formula, symmetry, case, method, remark, ²⁹Si Fermi contact term [MHz], ²⁹Si anisotropic HFCC A_aniso (A∥ = A_iso + 2A_aniso) [MHz]
4H-SiC, P6₃mc, "pair made of silicon-site gallium and silicon-site vanadium, 4H polytype, charge -1, spin 1/2, on the hexagonal site of Si and the quasi-cubic site of Si, about Cs symmetry, nucleus: Si with 4 C at 1.85 to 1.90 Å, 3.11 Å from the atom with the most spin, mean of 2 alike", DD-PBE0 on HSE06 geometries, the isotropic part lacks core polarization, -24.5, -1.74
diamond cubic Si, Fd-3m, "interstitial Be, charge +1, spin 1/2, about D3d symmetry, nucleus: Si with 4 Si at 2.35 to 2.36 Å, 5.92 Å from the atom with the most spin, mean of 2 alike", DD-PBE0 on HSE06 geometries, "rough, as it's sensitive to the k-mesh; the isotropic part lacks core polarization", -5.46, -0.62